1. SnGe<sub>2</sub>CSi<sub>8</sub> (P1): DFT-PBE (remark: doubtful: it includes the strain energy of another functional's geometry) formation energy referenced to the P-1 phases of SnGeSi<sub>4</sub> and GeCSi<sub>4</sub> 100.3 meV atom⁻¹
2. 4H-silicon carbide, aluminum atom occupying a silicon lattice site (site 2 of 2), site fraction 1/16: DFT-r2SCAN unit cell dimension a 3.085 Å, c lattice constant 10.14 Å, average distance from the impurity site to the 4 nearest atoms 1.974 Å, ΔV<sub>atom</sub>/V<sub>atom</sub> 1.049 %